Computed values

According to r2SCAN, F diffusion along the bcc-W Σ13 (431)[-111] symmetrical tilt grain boundary (remark: this method missed its lab check) has a ΔE for moving the solute from its most stable bulk W site to the segregation site (negative = downhill) of -2.99 eV.